Calculated properties

hydroxyl-covered hexagonal La₂O₃(0001) bearing 10.0 OH groups per square nanometer, Al atom (in C2H5Al; bonded to C, and to 3 O of the surface) of the adsorbed product of the step O-H* + O-AlEt2* → (O)2AlEt* + C2H6 (earlier: AlEt3 monomer binds at O-H and loses Et as C2H6), coverage 0.83 per nm² by r2SCAN ΔSCF on r2SCAN+rVV10 geometries (remark: its lab check passed, but had no case like this; one of several forms of this termination; the surface is metastable, as it has a lower form; its calibration, in a metal, may not carry over; the product may have lower forms; a little less sure, as it converged slowly) → core-level Al 2p3/2 binding energy (from the vacuum level of the adsorbate-free surface, calibrated to one measured line) 76.12 eV
W (Im-3m), ordered alloy with Ta on 1 of 16 W sites, neutral W15Ta cell of symmetry Pm-3m by DFT (r2SCAN) (remark: good to about 1 Å³) → volume change per Ta atom (from the pure host) 1.7 Å³
non-crystalline In-Zn oxide of metal composition In:Zn = 2:1, O atom (of those within 4 Å) whose 1s level changes most at an O vacancy (charge 0) by LAK on r2SCAN geometries (remark: such values missed their lab check; a learned potential made the glass; some sites may ionize in a larger cell; some sites aren't minima in HSE06; some sites include a lasting rearrangement of the glass) → size of the quadrupole coupling C_Q of ¹⁷O (mean over the 5 sites where it's bonded to 4 In) 2.44 MHz
elementary step Mo(PF₃)₆* → Mo(PF₃)₅* + PF₃* on Mo(110) at an O precoverage of 6.8 nm⁻², 1.75 nm² cell by r2SCAN+rVV10//rev-vdW-DF2 (remark: the same calculation in rev-vdW-DF2 missed its lab check on clean surfaces' barriers; the clean surface's cell may differ in width; the clean surface's value is doubtful) → energy of the transition state less that on the clean surface, both relative to the gas 0.39 eV
MgZnO₂ in space group Pmc2₁ doped to 2.6×10²¹ cm⁻³ with Zr on the Mg sublattice (12.5% of sites), ordered alloy, periodic array of neutral dopants, at the undoped r2SCAN lattice, site symmetry m, no spin-orbit coupling by DFT (r2SCAN) (remark: not checked against measurements; the host is distorted throughout the cell; another form is close in energy, and other methods may prefer it) → mean energy of the Zr d level in the conduction band (above the valence band edge) 5.79 eV, bottom of the Zr d level in the conduction band (above the valence band edge) 4.76 eV, top of the Zr d level in the conduction band (above the valence band edge) 7.31 eV, filling of the Zr d level in the conduction band 0.0 %, share on Zr of the Zr d level in the conduction band 50 %
pristine β-Si₃N₄(0001), C atom (bonded to O and W, and to N of the surface; one of 3 alike) of intact adsorbed W(CO)6, coverage 0.67 per nm² by r2SCAN+rVV10 (remark: the surface is metastable, as it has a lower form) → bond length C-O 1.39 Å, bond length C-W 2.11 Å, bond length C-N (to the surface) 1.40 Å, height above the adsorbate-free surface's top heavy atom 0.9 Å
a 2-atom In cluster on bare WC(0001), ending in W, lowest form found, unreacted with the surface by r2SCAN+rVV10 (remark: this method missed its lab check) → binding energy per atom against isolated adatoms (positive if bound) 0.19 eV, energy to detach one atom as an isolated adatom 0.37 eV, binding energy per atom against free atoms (positive if bound) 3.20 eV
reaction W(CO)₃(N₂)(g) + e⁻ → W(CO)₂(N₂)(g) + CO⁺(g) + 2e⁻ by CCSD(T)//ωB97X-D3(BJ) (remark: not checked against measurements) → thermochemical threshold energy at 0 K 16.37 eV